Simulation summary

According to r²SCAN+rVV10, the etch step (*Si)(*SiH)2Si• + C2F6(g) → (*Si)(*SiH)2SiF + CF3(CF2)(g) (the dangling bond taking F from C2F6) on Si(110) with a monolayer of H (one on each outermost Si atom) (cell area 1.25 nm²) has a Si-F distance at the transition state (a bond that the reaction forms) of 2.08 Å, a scissile F–C bond length in the transition structure of 1.69 Å and a lower bound for the imaginary wavenumber at the transition state of 688 cm^-1.

According to r²SCAN+rVV10, the etch step (*N)2SiF2 + HF(g) + H2O(g) → (*N)SiF3 + *NH + H2O(g) (HF breaking the Si-N back bond, with H2O as the proton's relay; once the site has reacted with 1 HF; the site also has a dative bond to *NH2) on β-Si3N4(0001) with 6.0 F and 6.0 NH per nm² (1.50 nm² cell) has a Si-F distance at the transition state (a bond that the reaction forms) of 2.23 Å, a O-H distance at the transition state (a bond that the reaction forms) of 1.27 Å, a N-H distance at the transition state (a bond that the reaction forms) of 1.42 Å, a scissile F–H bond length in the transition structure of 1.07 Å, a scissile O–H bond length in the transition structure of 1.05 Å and a scissile Si–N bond length in the transition structure of 2.09 Å.